compound; system; functional; d_avg of the bonds involved in the stretching mode [Å]; interatomic force constant along the bond axis, from the Cartesian Hessian [eV/Å²]
low-cristobalite SiO2(101) (single-silanol coverage: 4.9 nm⁻²); band of the O-H stretch of OH bonded to Hf and Si (one mode per cell) at the reacting site before the step Hf-O-H* + AlMe3 → Hf-O-AlMe2* + CH4 (earlier: HfCl4 binds at O-H and loses Cl as HCl, then H2O replaces the grafted group's Cl with OH, releasing HCl (three times)), cell area 1.6 nm²; r2SCAN+rVV10; 0.969; 46.2